The La-Cu pair (La<sub>Hf</sub>–Cu<sub>i</sub>) in monoclinic HfO<sub>2</sub> (charge -1, spin 1/2, about C1 symmetry, nucleus: O with 4 Hf at 2.08 to 2.32 Å and 1 Cu at 2.23 Å, 2.23 Å from the atom with the most spin) was studied in DD-PBE0 on HSE06 geometries (remark: this charge is never the stable one), where its a<sub>iso</sub>(¹⁷O) equals -58.6 MHz, its anisotropic part b of the ¹⁷O hyperfine interaction (A∥ = a<sub>iso</sub> + 2b) equals -11.4 MHz, its electric quadrupole interaction constant eQV_zz/h of O-17 equals 1.42 MHz and its Voronoi spin population of the atom equals 0.082 electrons.

The C-Ge pair (C<sub>O</sub>–Ge<sub>Zr</sub>) in monoclinic ZrO<sub>2</sub> (space group P2<sub>1</sub>/c) (charge +1, spin 1/2, on the O site with 4 Zr at a mean 2.21 Å, about C1 symmetry, nucleus: O with 3 Zr at 2.01 to 2.16 Å, 3.11 Å from the atom with the most spin) was studied in PBEsol on HSE06 geometries (remark: this charge is never the stable one), where its a<sub>iso</sub>(¹⁷O) equals -2.82 MHz, its anisotropic part b of the ¹⁷O hyperfine interaction (A∥ = a<sub>iso</sub> + 2b) equals -2.45 MHz and its Voronoi spin population of the atom equals 0.019 electrons.

The Al-vacancy pair (Al<sub>Si</sub>–V<sub>O</sub>) in zircon (ZrSiO<sub>4</sub>) (charge 0, spin 1/2, about Cs symmetry, nucleus: O with 1 Al at 1.71 Å and 2 Zr at 2.12 to 2.14 Å, 1.71 Å from the atom with the most spin) was studied in PBEsol on HSE06 geometries, where its a<sub>iso</sub>(¹⁷O) equals -26.5 MHz, its anisotropic part b of the ¹⁷O hyperfine interaction (A∥ = a<sub>iso</sub> + 2b) equals -7.97 MHz and its Voronoi spin population of the atom equals 0.055 electrons.

Within PBEsol on HSE06 geometries, the Al-Si pair (Al<sub>Ge</sub>–Si<sub>Ge</sub>) in argutite (GeO<sub>2</sub>) (charge 0, spin 1/2, about Cs symmetry, nucleus: O with 3 Ge at 1.89 to 1.90 Å, 2.7 Å from the atom with the most spin, mean of 2 alike) is found to have an a<sub>iso</sub>(¹⁷O) of -0.70 MHz, an anisotropic part b of the ¹⁷O hyperfine interaction (A∥ = a<sub>iso</sub> + 2b) of -4.50 MHz, an electric quadrupole interaction constant eQV_zz/h of O-17 of 7.24 MHz and a Voronoi spin population of the atom of 0.026 electrons.

The F-Hf pair (F<sub>O</sub>–Hf<sub>Al</sub>) in α-Al<sub>2</sub>O<sub>3</sub> (space group R-3c) (charge -1, spin 1/2, about C1 symmetry, nucleus: O with 4 Al at 1.86 to 1.98 Å, 3.28 Å from the atom with the most spin) was studied in DD-PBE0 on HSE06 geometries, where its a<sub>iso</sub>(¹⁷O) equals -9.66 MHz, its anisotropic part b of the ¹⁷O hyperfine interaction (A∥ = a<sub>iso</sub> + 2b) equals -1.54 MHz, its electric quadrupole interaction constant eQV_zz/h of O-17 equals 2.46 MHz and its Voronoi spin population of the atom equals 0.015 electrons.

The N-vacancy pair (N<sub>O</sub>–V<sub>O</sub>) in cubic Y<sub>2</sub>O<sub>3</sub> (space group Ia-3) (charge +2, spin 1/2, about C1 symmetry, nucleus: O with 4 Y at 2.24 to 2.34 Å, 2.89 Å from the atom with the most spin) was studied in r²SCAN on HSE06 geometries (remark: in a test radical the isotropic part was over 25% off the all-electron value), where its a<sub>iso</sub>(¹⁷O) equals -8.98 MHz and its anisotropic part b of the ¹⁷O hyperfine interaction (A∥ = a<sub>iso</sub> + 2b) equals -6.99 MHz.

The Al-Ti pair (Al<sub>Si</sub>–Ti<sub>Hf</sub>) in hafnon (HfSiO<sub>4</sub>) (charge 0, spin 1/2, about Cs symmetry, nucleus: O with 1 Al at 1.83 Å, 1 Ti at 2.12 Å and 1 Hf at 2.41 Å, with the most spin) was studied in r²SCAN on HSE06 geometries (remark: in a test radical the isotropic part was over 25% off the all-electron value), where its a<sub>iso</sub>(¹⁷O) equals -90.8 MHz and its anisotropic part b of the ¹⁷O hyperfine interaction (A∥ = a<sub>iso</sub> + 2b) equals -111 MHz.

Within hybrid DFT (HSE06), the La-Ta pair (La<sub>Hf</sub>–Ta<sub>Hf</sub>) in hafnium zirconium oxide HfZrO<sub>4</sub> (space group Pc) (polar orthorhombic phase, Hf and Zr in alternate (001) planes, charge -1, spin 1/2, about C1 symmetry, nucleus: O with 1 Ta at 1.97 Å, 1 Zr at 2.08 Å and 1 La at 2.40 Å, 1.97 Å from the atom with the most spin) is found to have an a<sub>iso</sub>(¹⁷O) of 3.75 MHz, an anisotropic part b of the ¹⁷O hyperfine interaction (A∥ = a<sub>iso</sub> + 2b) of -4.90 MHz, an electric quadrupole interaction constant eQV_zz/h of O-17 of 2.42 MHz, an EFG asymmetry parameter η of 0.75, a Voronoi spin population of the atom of 0.049 electrons and an atomic p spin population ρ<sub>p</sub> (PAW sphere) of 0.007 electrons.

Ni on the Ti site in rutile TiO<sub>2</sub> (charge +2, spin 1, about Cs symmetry, nucleus: O with 3 Ti at 1.93 to 2.04 Å, 2.75 Å from the atom with the most spin) was studied in r²SCAN on HSE06 geometries (remark: a lower, rearranged state exists; the ground state is unsure; in a test radical the isotropic part was over 25% off the all-electron value), where its a<sub>iso</sub>(¹⁷O) equals -6.09 MHz and its anisotropic part b of the ¹⁷O hyperfine interaction (A∥ = a<sub>iso</sub> + 2b) equals 2.74 MHz.

Within PBEsol on HSE06 geometries, Sc on the Sn site in rutile SnO<sub>2</sub> (charge 0, spin 1/2, about Cs symmetry, nucleus: O with 2 Sn at 2.03 to 2.05 Å and 1 Sc at 2.09 Å, 2.95 Å from the atom with the most spin, mean of 2 alike) is found to have an a<sub>iso</sub>(¹⁷O) of -2.45 MHz, an anisotropic part b of the ¹⁷O hyperfine interaction (A∥ = a<sub>iso</sub> + 2b) of -6.80 MHz, an electric quadrupole interaction constant eQV_zz/h of O-17 of 4.36 MHz and a Voronoi spin population of the atom of 0.044 electrons.

The C-vacancy pair (C<sub>O</sub>–V<sub>O</sub>) in beta-Ga<sub>2</sub>O<sub>3</sub> (space group C2/m) (charge -1, spin 1/2, on the O site with 3 Ga at a mean 1.91 Å and the O site with 4 Ga at a mean 2.01 Å, about Cs symmetry, nucleus: O with 3 Ga at 1.83 to 1.93 Å, 1.86 Å from the atom with the most spin, mean of 2 alike) was studied in PBEsol on HSE06 geometries (remark: this charge is never the stable one), where its a<sub>iso</sub>(¹⁷O) equals -52.8 MHz, its anisotropic part b of the ¹⁷O hyperfine interaction (A∥ = a<sub>iso</sub> + 2b) equals -10.5 MHz, its electric quadrupole interaction constant eQV_zz/h of O-17 equals 6.55 MHz and its Voronoi spin population of the atom equals 0.068 electrons.

Within hybrid DFT (HSE06), the N-Na pair (N<sub>O</sub>–Na<sub>Mg</sub>) in magnesium oxide MgO (space group Fm-3m) (charge 0, spin 1, about C2v symmetry, nucleus: O with 6 Mg at 2.09 to 2.13 Å, 2.92 Å from the atom with the most spin, mean of 4 alike) is found to have an a<sub>iso</sub>(¹⁷O) of -2.68 MHz, an anisotropic part b of the ¹⁷O hyperfine interaction (A∥ = a<sub>iso</sub> + 2b) of -3.25 MHz, an electric quadrupole interaction constant eQV_zz/h of O-17 of 0.54 MHz, an EFG asymmetry parameter η of 0.84, a Voronoi spin population of the atom of 0.033 electrons and a PAW-sphere s spin population of the atom of 0.001 electrons.

Au on the Ga site in indium gallium zinc oxide InGaZnO<sub>4</sub> (space group P2/m) (Ga and Zn ordered in rows, charge -1, spin 1/2, about Cs symmetry, nucleus: O with 1 Ga at 1.91 Å, 2 Zn at 2.03 Å and 1 Au at 2.14 Å, 2.14 Å from the atom with the most spin) was studied in PBEsol on HSE06 geometries, where its a<sub>iso</sub>(¹⁷O) equals -37.8 MHz, its anisotropic part b of the ¹⁷O hyperfine interaction (A∥ = a<sub>iso</sub> + 2b) equals -17.8 MHz, its electric quadrupole interaction constant eQV_zz/h of O-17 equals -1.97 MHz and its Voronoi spin population of the atom equals 0.111 electrons.

Within PBEsol on HSE06 geometries, the Ga-S pair (Ga<sub>Si</sub>–S<sub>O</sub>) in α-quartz SiO<sub>2</sub> (space group P3<sub>2</sub>21) (charge +2, spin 1/2, about C1 symmetry, nucleus: O with 2 Si at 1.59 to 1.63 Å, 3.85 Å from the atom with the most spin) is found to have an a<sub>iso</sub>(¹⁷O) of -3.96 MHz, an anisotropic part b of the ¹⁷O hyperfine interaction (A∥ = a<sub>iso</sub> + 2b) of -0.94 MHz, an electric quadrupole interaction constant eQV_zz/h of O-17 of -5.41 MHz and a Voronoi spin population of the atom of 0.005 electrons.

Within hybrid DFT (HSE06), the S-O pair (S<sub>Ge</sub>–O<sub>i</sub>) in diamond-cubic Ge (at the measured lattice, charge +1, spin 1/2, about C1 symmetry, nucleus: O with 2 Ge at 1.76 to 1.80 Å, part of the defect, 3.68 Å from the atom with the most spin) is found to have an a<sub>iso</sub>(¹⁷O) of -1.63 MHz, an anisotropic part b of the ¹⁷O hyperfine interaction (A∥ = a<sub>iso</sub> + 2b) of -0.53 MHz, an electric quadrupole interaction constant eQV_zz/h of O-17 of -7.01 MHz, an EFG asymmetry parameter η of 0.67, a Voronoi spin population of the atom of 0.005 electrons and an atomic p spin population ρ<sub>p</sub> (PAW sphere) of 0.002 electrons.